Computed values

Crystal	Method	Result
Fm-3m Cu(111) on P63/mmc Re(0001)	r²SCAN+rVV10	work of separation (WoS) 3.93 J m-2; d_min (film–substrate) 2.51 angstrom; work function of the film minus that of the substrate -0.00898 eV
orthorhombic Ba5Sb4(100)/tetragonal Rb2CaH4(001) stack, lattice match 2	r²SCAN+rVV10	work of separation (WoS) 0.231 J m-2; d_min (film–substrate) 3.16 angstrom; dipole-induced potential shift at the interface 1.76 eV